Computed values

Compound & System & Method & Remark & Peak cross-section of the O K-edge absorption (1st of 2 peaks) [Mb] & Peak cross-section of the O K-edge absorption (2nd of 2 peaks) [Mb] \\
\hline
amorphous InGaZnO4 & O atom (neighbours Ga at 1.88 Å (which has 4 O), Ga at 1.97 Å (5 O), Zn at 2.05 Å (4 O), Zn at 2.07 Å (4 O)), defect-free, quenched sample 4, 1 eV broadening, energy scale calibrated to ZnO's measured peak & LAK with a full core hole on r²SCAN geometries & not checked against measurements; a learned potential made the glass & 1.44 & 0.56 \\